With r²SCAN, we obtain for Ga3 Sn1 Sr2 (space group P6/mmm, No. 191) a modulus of rigidity (G) of 38 GPa and an E-modulus of 90 GPa.